Simulation summary

Al substituting for Pd (4-fold site) in hexagonal Pd2Ge (P-62m) (5.56% Al) was studied in DFT (LDA), where its DOS within ~0.4 eV of EF equals 0.227 states/eV per atom.